According to r2SCAN+rVV10, NaCl(110) [Fm-3m] deposited on LaTaO4(001) [P21/c], coincidence cell 2 has a work of separation (WoS) of 0.943 J/m2, a smallest cross-interface atomic separation of 2.32 angstrom and an interfacial dipole of 0.514 eV.

According to r2SCAN+rVV10, Pt(111) [Fm-3m] deposited on TiGe2(010) [Fddd], coincidence cell 4 has a work of separation (WoS) of 4.26 J/m2, a smallest cross-interface atomic separation of 2.38 angstrom and an interfacial contact potential of 1.03 eV.

According to DFT (r2SCAN), W2Co3Ge [P63/mmc] has a net magnetization of 0.00 μB/atom.

At the r2SCAN+rVV10 with HSE06 band edges level, single-layer MoSSe (S side down) supported on TiN(110) (remark: this method failed a lab check: a barrier's change between two contacts, against spectra) shows a barrier height ΦBn of 0.299 eV and a barrier height ΦBp of 1.65 eV.

At the r2SCAN+rVV10 level, GaSe(0001) [P63/mmc] deposited on Cu2HgSiS4(010) [Pmn21] shows a work of separation (WoS) of 0.273 J/m2, a smallest cross-interface atomic separation of 3.49 angstrom and an interfacial dipole of -0.115 eV.

According to r2SCAN+rVV10, monolayer WS2 on Cr(100) (remark: the sheet didn't stay whole) has an unrelaxed work of adhesion of 2.76 J/m2, an interface distance d of 2.02 angstrom, a contact work function of 4.15 eV and a change in E_vac after adding the 2D layer of 0.533 eV.

At the r2SCAN+rVV10 with HSE06 band edges level, the ScBO3(10-11) [R-3c]/Te2O5(001) [P21] heterointerface shows a valence band offset of ScBO3 with respect to Te2O5 of -0.130 eV and a conduction band offset of ScBO3 with respect to Te2O5 of 2.85 eV.

According to a dielectric-dependent hybrid with spin–orbit coupling, LaScO3/SrSnO3 on PbHfO3(001) has a valence band offset of LaScO3 with respect to SrSnO3 of 0.548 eV, a computed energy gap of LaScO3 of 6.09 eV and a computed energy gap of SrSnO3 of 4.01 eV.